{"compound": "RhAg2Sc3Ge3", "space_group": "Amm2, orthorhombic", "method": "SevenNet-l3i5 (machine-learned potential)", "remark": "doubtful: the cell and its end members may not have kept one structure", "energy of mixing from ScRhGe and ScAgGe in the P-62m structure [meV/atom]": 12.97}